Computed values

crystal; space group; case; theory; result
PtNiSi2; Pmc21; (100) plane strained biaxially by -2.4%; PBE; "mean density of states in a window of roughly ±0.2 eV centred on E_F 0.235 states/eV per atom; energy relative to the unstrained structure 11.84 meV atom⁻¹; mean in-plane normal stress in the tension-positive convention -5.983 GPa"
ordered Hf0.5Ti0.5N; Pmmn; (001) plane strained biaxially by -1.5%; PBEsol; mean density of states in a window of roughly ±0.2 eV centred on E_F 0.355 states/eV per atom
CoSe; P63/mmc; on the lattice of CrSe; PBEsol; "mean density of states in a window of roughly ±0.2 eV centred on E_F 1.167 states/eV per atom; average electron speed at the Fermi level 2.277 10⁵ m/s; spin polarisation near the Fermi level -41.50 %; maximum spin magnetic moment on a single atom 0.896 μ_B"
RuCo3Si4; R3; (0001) plane strained biaxially by +0.75%; PBE; "mean density of states in a window of roughly ±0.2 eV centred on E_F 0.581 states/eV per atom; spin polarisation near the Fermi level -50.94 %; maximum spin magnetic moment on a single atom 0.291 μ_B; energy relative to the unstrained structure 1.501 meV atom⁻¹; mean in-plane normal stress in the tension-positive convention 2.695 GPa"
ZrSi3C2Ge2; R3m; at 5 gigapascals; GFN1-xTB (tight binding); mean density of states in a window of roughly ±0.2 eV centred on E_F 0.562 states/eV per atom
ZrVN; Pmn21; -; PBE; mean density of states in a window of roughly ±0.2 eV centred on E_F 0.625 states/eV per atom
Au4Li; R-3m; -0.5% biaxial strain in the (0001) plane; PBEsol; mean density of states in a window of roughly ±0.2 eV centred on E_F 0.281 states/eV per atom
TaSF2; P4/mmm; -; PBEsol; "mean density of states in a window of roughly ±0.2 eV centred on E_F 0.443 states/eV per atom; average electron speed at the Fermi level 5.204 10⁵ m/s; shear modulus (VRH average) 48.00 GPa; modulus of elasticity (Hill average) 126.8 GPa; elastic constant C11 283.9 GPa; elastic constant C12 17.63 GPa"